* amorphous In-Ga-Zn oxide (In:Ga:Zn = 3:1:2), In atom (with a share of the trapped electrons; neighbours O at 2.15, 2.16, 2.22 and 2.22 Å; nearest metal In at 2.73 Å; 2.15 Å from the defect) at an O vacancy holding one H (charge -1; as H on metal; the missing O was bonded to 3 In and 1 Ga; nearest metals In at 2.0 Å, Ga at 2.1 Å, In at 2.2 Å, In at 2.2 Å and Zn at 3.3 Å): DFT (r2SCAN) (remark: such values missed their lab check, which had only other elements; a learned potential made the glass; it may ionize in a larger cell; metals trap two of the electrons, and in HSE06 such forms are almost never as stable as charge +1) quadrupole coupling C_Q of ¹¹⁵In -248 MHz, field-gradient asymmetry η 0.57
* amorphous In-Ga-Zn oxide (In:Ga:Zn = 3:1:1), In atom (bonded to 5 O and 1 H; to 5 O without the defect; 2.00 Å from the defect) at an O vacancy with one H 3.9 Å away (charge -1; as H on metal; the missing O was bonded to 2 In and 1 Zn; the metals nearest to the vacant site are Ga at 1.1 Å, Zn at 1.8 Å, Zn at 2.0 Å, In at 3.3 Å and Zn at 3.4 Å): HSE06 on r2SCAN geometries (remark: such values missed their lab check, which had only other elements; a learned potential made the glass; it may ionize in a larger cell; metals trap two of the electrons, and in HSE06 such forms are almost never as stable as charge +1; the sign means little, as η is near 1) quadrupole coupling C_Q of ¹¹⁵In -140 MHz
* amorphous phase of In-Ga-Zn-O with 2:1:1 cation stoichiometry, In atom (bonded to 6 O; 3.79 Å from the defect) at an O vacancy holding one H (charge -1; as H on metal; the missing O was bonded to 1 In, 1 Ga and 1 Zn; nearest metals Ga at 1.5 Å, In at 1.9 Å, Zn at 2.4 Å, Ga at 3.4 Å and Ga at 3.6 Å): DFT (r2SCAN) (remark: such values missed their lab check, which had only other elements; a learned potential made the glass; it may ionize in a larger cell; metals trap two of the electrons, and in HSE06 such forms are almost never as stable as charge +1) quadrupole coupling C_Q of ¹¹⁵In 115 MHz, field-gradient asymmetry η 0.25
* non-crystalline In-Ga oxide of metal composition In:Ga = 1:2, In atom (bonded to 5 O at 2.04 to 2.26 Å), quenched, defect-free, sample ID 3: r2SCAN with semicore states (remark: such values missed their lab check, which had only other elements; a learned potential made the glass) quadrupole coupling C_Q of ¹¹⁵In -187 MHz
* non-crystalline In-Ga oxide of metal composition In:Ga = 2:1, In atom (bonded to 6 O; to 5 O without the defect; 3.45 Å from the defect) at an O vacancy with one H 2.8 Å away (charge -1; as H on metal; the missing O was bonded to 2 In and 2 Ga; the metals nearest to the vacant site are In at 1.8 Å, Ga at 1.9 Å, In at 2.2 Å, Ga at 2.5 Å and Ga at 3.6 Å): HSE06 on r2SCAN geometries (remark: such values missed their lab check, which had only other elements; a learned potential made the glass; metals trap two of the electrons, and in HSE06 such forms are almost never as stable as charge +1; includes a lasting rearrangement of the glass) quadrupole coupling C_Q of ¹¹⁵In -219 MHz
* low-density a-InGaZnO4 (ρ = 5.24 g/cm³), In atom (neighbours O at 2.00, 2.06, 2.07 and 2.14 Å; nearest metal Zn at 3.34 Å; 2.29 Å from the defect) at an O vacancy (charge +2; the missing O was bonded to 1 In, 1 Ga and 1 Zn; nearest metals Zn at 1.8 Å, In at 2.3 Å, Ga at 2.5 Å, Ga at 3.5 Å and In at 4.0 Å): HSE06 on r2SCAN geometries (remark: such values missed their lab check, which had only other elements; a learned potential made the glass; includes a lasting rearrangement of the glass; the sign means little, as η is near 1) quadrupole coupling C_Q of ¹¹⁵In -282 MHz, field-gradient asymmetry η 0.95
* amorphous phase of In-Ga-Zn-O with 2:1:3 cation stoichiometry, In atom (bonded to 6 O; 2.50 Å from the defect) at interstitial H (charge -1; as a hydroxyl; nearest metals Zn at 2.3 Å, In at 2.5 Å, Zn at 2.6 Å, In at 2.8 Å and In at 2.8 Å): DFT (r2SCAN) (remark: such values missed their lab check, which had only other elements; a learned potential made the glass; it may ionize in a larger cell; metals trap two of the electrons, and in HSE06 such forms are almost never as stable as charge +1; the sign means little, as η is near 1) quadrupole coupling C_Q of ¹¹⁵In 68 MHz, field-gradient asymmetry η 0.99
* amorphous phase of In-Ga-Zn-O with 3:2:1 cation stoichiometry, In atom (bonded to 6 O; 3.71 Å from the defect) at an O vacancy holding one H (charge +1; as H on metal; the missing O was bonded to 4 In; nearest metals In at 2.0 Å, In at 2.2 Å, In at 2.2 Å, In at 2.3 Å and Ga at 3.3 Å): HSE06 on r2SCAN geometries (remark: such values missed their lab check, which had only other elements; a learned potential made the glass) quadrupole coupling C_Q of ¹¹⁵In 273 MHz
* non-crystalline In-Zn oxide of metal composition In:Zn = 5:1, In atom (bonded to 5 O at 2.11 to 2.28 Å), quenched, defect-free, sample ID 3: LAK on r2SCAN geometries (remark: such values missed their lab check, which had only other elements; a learned potential made the glass) quadrupole coupling C_Q of ¹¹⁵In 301 MHz
* non-crystalline In-Ga oxide of metal composition In:Ga = 1:1, In atom (bonded to 6 O at 2.00 to 2.60 Å), quenched, defect-free, sample ID 8: LAK on r2SCAN geometries (remark: such values missed their lab check, which had only other elements; a learned potential made the glass) quadrupole coupling C_Q of ¹¹⁵In -416 MHz
* non-crystalline In-Zn oxide of metal composition In:Zn = 2:1, In atom (bonded to 5 O at 2.08 to 2.22 Å), quenched, defect-free, sample ID 5: r2SCAN with semicore states (remark: such values missed their lab check, which had only other elements; a learned potential made the glass) quadrupole coupling C_Q of ¹¹⁵In 137 MHz
* amorphous phase of In-Ga-Zn-O with 10:1:1 cation stoichiometry, In atom (bonded to 5 O at 2.10 to 2.32 Å), quenched, defect-free, sample ID 5: r2SCAN with semicore states (remark: such values missed their lab check, which had only other elements; a learned potential made the glass) quadrupole coupling C_Q of ¹¹⁵In 68 MHz